First-principles data

crystal, space group, case, functional, remark, result
Ca2YInSe5, Cmc21, -, MACE-MPA-0 (machine-learned potential), -, lowest optical phonon at the zone centre (negative if imaginary) 33.64 cm⁻¹
AgAlSSe, R3m, -, MACE-MPA-0 (machine-learned potential), -, volume 24.2 Å³/atom
Ge2SSe, -, "sheet, -1% biaxial strain in its plane", HSE06@PBE, "doubtful: the step to a band edge, which was taken from another method's bands, may not hold here", computed band gap 1.21 eV
MnFeNi6, P4/mmm, -, PBEsol, -, density of states within about 0.2 eV of the Fermi level 0.733 states/eV per atom; spin polarisation near the Fermi level -39.82 %; largest spin moment on one atom 3.261 μB